Computed values

* the reactant complex of the gas-phase protolysis PtF5I + HI → PtF4I2 + HF, triplet: ωB97X-D3(BJ) excess of spin-up over spin-down electrons on the first reactant's atoms 1.27